Ti3Mn (space group P4/mmm)
functional: r2SCAN
mean interband ε2 from 800 to 2500 nm: 44

CsFePaO5 (space group C2/c)
functional: r2SCAN+U
net magnetic moment: 0.00 μB/atom

SrMg2Sn2O7 (space group I4/mmm), 119Sn Mössbauer spectrum
functional: r2SCAN
isomer shift against CaSnO3 or SnO2 (Sn): 0.00 mm/s
quadrupole splitting (Sn): 0.32 mm/s
field gradient Vzz (Sn): -3.86 ×10²¹ V/m²
field gradient's asymmetry (Sn): 0.00

Mg5SnO4(BO3)2 (space group C2/m)
functional: r2SCAN
electron mass (along b): 0.40 m_e
electron mass (at 17° from the normal to the ab plane): 0.50 m_e
electron mass (at 17° from a): 0.52 m_e

NaSr4Sb3O12 (space group P21/c)
functional: r2SCAN
bulk modulus: 124 GPa

LaAg3Au (space group P21/m)
functional: r2SCAN
mean Bader charge (La): 1.60 e
mean Bader charge (Ag): -0.23 e
mean Bader charge (Au): -0.90 e

Hf3VIr12 (space group P4/mmm)
functional: r2SCAN
electrons per atom (filled shells, Hf 5d): 3.1
band centre from the Fermi level (filled shells, Hf 5d): -3.38 eV
electrons per atom (filled shells, V 3d): 3.8
band centre from the Fermi level (filled shells, V 3d): -2.50 eV
electrons per atom (filled shells, Ir 5d): 7.9
band centre from the Fermi level (filled shells, Ir 5d): -3.23 eV

Sr3Co2O7 (space group I4/mmm)
functional: r2SCAN+U
site moments (Co): 2.49 μB

TiIrCu (space group Cmcm)
functional: r2SCAN
permittivity at 633 nm (ε1): 2.3
permittivity at 633 nm (ε2): 22

Ag3AuI8 (space group C2/m)
functional: r2SCAN+rVV10
plasma frequency: 2.67 eV
rms Fermi velocity: 3.95 ×10⁵ m/s
resistivity times mean free path: 29.0 ×10⁻¹⁶ Ω m²
lowest plasma frequency: 0.22 eV
highest plasma frequency: 3.78 eV
resistivity times mean free path along best axis: 15.7 ×10⁻¹⁶ Ω m²

MnCoNiSi (space group F-43m)
functional: r2SCAN
mean Bader charge (Mn): 0.68 e
mean Bader charge (Co): -0.26 e
mean Bader charge (Ni): -0.44 e
mean Bader charge (Si): 0.01 e

YMg4Cu2 (space group Cmmm)
functional: r2SCAN
states at the Fermi level per eV per atom of its element (Y 4d): 1.20
states at the Fermi level per eV per atom of its element (Cu 3d): 0.088

PuB2C (space group R-3m)
functional: r2SCAN
interband ε2 (0.5 eV): 28
interband ε2 (0.75 eV): 32
interband ε2 (1 eV): 29
interband ε2 (1.25 eV): 21
interband ε2 (1.5 eV): 20
interband ε2 (2 eV): 14

K3Na3CaI8 (space group R-3m)
functional: r2SCAN+rVV10
quadrupole coupling size (Na): 0.195 MHz
highest NQR line (Na): 0.098 MHz
field gradient Vzz (Ca): 0.28 ×10²¹ V/m²
field gradient's asymmetry (Ca): 0.00
quadrupole coupling size (Ca): 0.279 MHz
highest NQR line (Ca): 0.060 MHz

Ba3UN4 (space group Fmm2)
functional: HSE06
calculated band gap: 1.82 eV

TiPd4Pt3 (space group Immm)
functional: r2SCAN
mean Bader basin volume (Ti): 8.8 Å³
mean Bader basin volume (Pd): 14.9 Å³
mean Bader basin volume (Pt): 17.2 Å³